- TiGeO4 [I-4]: MACE-MPA-0+D3(BJ) (machine-learned potential) atomic volume 19.6 Å³ per atom
- Ba4RuAu [C2/m]: DFT-HSE06 DOS within ~0.2 eV of EF 0.611 states/eV per atom
- Ti3Ta3C4 [P3m1]: DFT-PBEsol E_f -0.63 eV atom⁻¹
- rh-indium sesquioxide, -4.5% strain along [1-100], no Poisson relaxation: DSH computed direct gap Eg,dir 3.859 eV [experiment: unstrained In2O3 (cubic, Ia-3): band gap = 2.8 eV]